Computed values

Interstitial Si in 3C-SiC (space group F-43m) (3C polytype, charge +1, spin 1/2, about Cs symmetry, nucleus: C with 4 Si at 1.89 to 1.91 Å, 2.68 Å from the atom with the most spin, mean of 2 alike) was studied in DD-PBE0 on HSE06 geometries (remark: this charge is never the stable one; the state is in doubt), where its isotropic ¹³C hyperfine coupling constant equals 19.4 MHz, its dipolar ¹³C hyperfine coupling constant T (A∥ = a_iso + 2T) equals 3.55 MHz and its Voronoi atomic spin population ρ equals 0.041 electrons.